r2SCAN predicts that a neutral Zr_Pd center in LiZrPdIn (F-43m, cubic) (periodic cell with 32 atoms) (remark: doubtful: the moment doesn't fit the electron count, so bands are partly filled on this k-mesh) has a total spin magnetic moment of the cell of 3.486 μB and a largest atomic spin magnetic moment of 0.927 μB.
PBEsol gives Ta substituting for Lu in scheelite-type LuVO4 (I41/a) (1 in 4) a total spin magnetic moment of the cell of 1.998 μB and a largest atomic spin magnetic moment of 0.606 μB.
r2SCAN gives a Re_Si center in CdI2-type SiS2 (sublattice concentration 1/24) a total spin magnetic moment of the cell of 3 μB and a largest atomic spin magnetic moment of 1.612 μB.
r2SCAN predicts that Bi substituting for Mo in MoO3-II (P21/m) (1 in 8) has a total spin magnetic moment of the cell of 1 μB and a largest atomic spin magnetic moment of 0.883 μB.
PBEsol gives a Ni_Co center in MoRuCoAl9 (R3, rhombohedral) (sublattice concentration 1/4) (remark: doubtful) a total spin magnetic moment of the cell of 3.557 μB.
PBEsol+D3 gives Sb substituting for Te (site 1 of 3) in Ga4Al4Te3Se5 (P3m1) (1 in 9) (remark: doubtful) a total spin magnetic moment of the cell of 0.431 μB and a largest atomic spin magnetic moment of 0.097 μB.
PBEsol gives MnPd5Ga (P4/mmm, tetragonal) a total spin magnetic moment of the cell of 15.93 μB and a largest atomic spin magnetic moment of 3.847 μB.
PBEsol gives a Fe_Rh center (next to 6 Rh and 6 Ru) in Ru4Rh3Ni (P-6m2, hexagonal) (doped with 8.33% iron) (remark: doubtful) a total spin magnetic moment of the cell of 1.187 μB.
r2SCAN predicts that an Au_Be center (site 1 of 2) in MgBe2Te3 (Cc, monoclinic) (sublattice concentration 1/12) has a total spin magnetic moment of the cell of 0.985 μB and a largest atomic spin magnetic moment of 0.154 μB.
r2SCAN predicts that In substituting for Ge in SrSnGeO5 (C2/c) (1 in 4) has a total spin magnetic moment of the cell of 1 μB and a largest atomic spin magnetic moment of 0.251 μB.
r2SCAN+D3(BJ) predicts that a neutral Zn-on-Ge antisite in ZnInGeN3 (P21) (36-atom cell) (remark: doubtful: the moment doesn't fit the electron count, so bands are partly filled on this k-mesh) has a total spin magnetic moment of the cell of 1.808 μB and a largest atomic spin magnetic moment of 0.420 μB.
r2SCAN predicts that a neutral Rh_Se center in NaRhSe2 (R-3m, rhombohedral) (periodic cell with 28 atoms) has a total spin magnetic moment of the cell of 1 μB and a largest atomic spin magnetic moment of 0.711 μB.
PBEsol predicts that an In_Rh center in Ca3CoRhO6 (R-3c, rhombohedral) (sublattice concentration 1/4) has a total spin magnetic moment of the cell of 15.98 μB and a largest atomic spin magnetic moment of 2.716 μB.
r2SCAN predicts that a neutral Sb vacancy in Ba3NiSb2O9 (P-3m1) (30-atom cell) (remark: doubtful: the run may have ended in a false, metastable or unconverged electronic or spin state) has a total spin magnetic moment of the cell of 4.981 μB and a largest atomic spin magnetic moment of 1.898 μB.
r2SCAN gives a Na atom occupying a Sc lattice site (site 1 of 2) in yttrium scandium oxide (Y3ScO6) (R-3) (1 in every 4 substituted) a total spin magnetic moment of the cell of 2 μB and a largest atomic spin magnetic moment of 0.200 μB.
r2SCAN+D3(BJ) predicts that a Br_S center (site 1 of 3) in LiBa2GaS4 (P21/m, monoclinic) (sublattice concentration 1/16) has a total spin magnetic moment of the cell of 1 μB and a largest atomic spin magnetic moment of 0.227 μB.